First-principles data

Q: What does PBEsol ΔSCF on r²SCAN+rVV10 geometries give for an O atom (in C4H10AlO; bonded to C and Al; accepting an H bond from O) of the adsorbed product of the step O-H* + AlMe2(OiPr) → O-AlMe(OiPr)* + CH4 on hydroxyl-covered (0001) face of alpha-Al2O3 bearing 15.3 bridged OH groups per square nanometre (adsorbate coverage of 0.73 per nm²) (remark: its lab check passed, but had no case like this; the product may have lower forms)?
A: The O 1s binding energy (referenced to the vacuum level of the adsorbate-free surface, calibrated to one measured line) is 535.01 eV and the binding energy offset of the oxygen 1s photoemission peak from the substrate's own peak is 0.67 eV.

Q: What does r²SCAN+rVV10 give for a Pca2_1 HfO2 (001) slab in vacuum (6 cation layers) (polar axis along c, uptake of 1 HF per face per 26 Å² cell, face polarity as cut) (remark: not checked against measurements; the film left that phase as it relaxed, and what it became depends on the search)?
A: The effective coordination number CN_eff for cation plane 1, starting from the surface with positive polarization charge is 6.0, the effective coordination number CN_eff for cation plane 2, starting from the surface with positive polarization charge is 6.8, the effective coordination number CN_eff for cation plane 3, starting from the surface with positive polarization charge is 6.7, the effective coordination number CN_eff for cation plane 4, starting from the surface with positive polarization charge is 6.7, the effective coordination number CN_eff for cation plane 5, starting from the surface with positive polarization charge is 6.7 and the effective coordination number CN_eff for cation plane 6, starting from the surface with positive polarization charge is 6.0.

Q: What does ωB97M-V/SMD//B3LYP-D4 with no outer waters and a literature proton hydration energy give for the aqueous equilibrium C5H6N⁺ ⇌ C5H5N + H⁺ (ligand, in any protonation state: pyridine) (remark: this method missed its lab check; the method's mean absolute error on like measurements is 3.0 log units)?
A: The ionisation constant pKa at 25 °C is 3.0 and the standard Gibbs energy of reaction (Δ_rG°) at 25 °C is 17.0 kJ/mol.

Q: What does HSE06 ΔSCF on r²SCAN+rVV10 geometries give for an O atom (in CH3O3S; bonded to S, and to Si of the surface) of the adsorbed product of the step OH* + MeSO3H → O3SMe* + H2O on (101) face of alpha-cristobalite SiO2 carrying 4.9 hydroxyls per square nanometre as single silanols (adsorbate coverage of 0.61 per nm²) (remark: not checked against measurements; the product may have lower forms)?
A: The O 1s BE shift (ref. S-bonded O in MeSO3H gas) is 0.90 eV.